Computed values

wet chemical oxidation of the In-Sb bond in InSb (cluster model InCl$_2$(H$_2$O)-SbH$_2$) by aqueous Br$_2$, multistep oxidation in 1 M etchant with 3 extra explicit solvent waters | B3LYP-D4/C-PCM (remark: this method missed its lab check; rough, as its top isn't a saddle; the metal has fewer neighbors than in many solids, so may react far more easily than its film; the metal may hold too few waters; ωB97M-V's barriers on metals are below measured ones) | rise in G at 25 °C evaluated between the same two points as the ωB97M-V barrier 17.8 kJ mol⁻¹
reactant complex of the gas-phase ligand exchange Al(CH3CH(CH3)O)(CH3)2 + SiCl(CH3)3 → Al(CH3)2Cl + Si(CH3)3(OCH(CH3)2), multiplicity = 1 | PW6B95-D3(BJ)//ωB97X-D3(BJ) (remark: not checked against measurements) | 298 K enthalpy referenced to the isolated reactants -41.1 kJ mol⁻¹
sp²-bonded a-BN, reaction B-N + H2S → B-SH + H-N of one molecule with one B-N bond, bond selected as typical, B–N distance 1.46 Å, first shell of 3 N for the attacked B and 3 B for the leaving N, B–N–B angles involving the bond 121°, 129° | r²SCAN on r²SCAN+rVV10 geometries (remark: not checked against measurements; the glass is a bond-switching model) | initial-state energy (molecule next to the bond) referenced to the free gas and the bare glass -0.12 eV
surface reaction MoF6* + SiI3* → MoF5* + SiFI3* on an Mo/Si-terminated (110) slab of tetragonal MoSi2 | optB88-vdW//rev-vdW-DF2 (remark: this method puts whole depositions too far uphill) | reaction energy with each species adsorbed separately -1.98 eV
single interstitial In atom in a-Ta$_{50}$N$_{32}$O$_{18}$, initially placed in the largest voids and relaxed, averaged over sites | r2SCAN (remark: not checked against measurements; a learned potential made the glass) | insertion energy relative to bulk In 1.78 eV
aqueous-phase scission of the zirconium–oxygen bond in ZrF$_3$-OZr(OH)$_3$ (a molecular model for ZrO$_2$) by HCl, 3 extra explicit H2O, [preassociated etchant] = 1 M, via initial coordination of the entering group to the metal | ωB97M-V/C-PCM//B3LYP-D4 (remark: this method missed its lab check; includes the metal's uptake of water; the metal may hold too few waters; forms with a further bridge, which can be much lower, were left out) | ΔG$_{RC}$ relative to isolated reactants (T = 25 °C) -142.8 kJ mol⁻¹
mono-H-terminated Ge(110), one H per top-layer Ge, etch step (*Ge)(*GeH)GeBr2 + Br(g) → (*GeH)GeBr3 + *Ge• (Br• breaking the Ge-Ge back bond; once the site has reacted with 1 HBr), periodic surface cell, 1.36 nm² in area | HSE06-D3(BJ)//r²SCAN+rVV10 with a ωB97M-V cluster correction (remark: not checked against measurements; without the halogen atom's spin-orbit coupling) | reaction energy ΔE$_r$ from the isolated reactants to the product -2.24 eV
gaseous Ru(OC6H5)(cyclo[CHCHCHCHN]) | ωB97X-D3(BJ) | dipole moment μ 1.27 D